Co6Zn2CdSi3 (Cmmm) | PBEsol | formation enthalpy: -0.4 eV/atom
Ti5WPt4 (P4/mmm) | r2SCAN (remark: doubtful: it includes the strain energy of another functional's geometry) | formation enthalpy: -0.8 eV/atom
TiIrCu4 (F-43m) | HSE06 | formation enthalpy: -0.1 eV/atom
Ba3CoC4 (C2/m) | r2SCAN | formation enthalpy: -0.1 eV/atom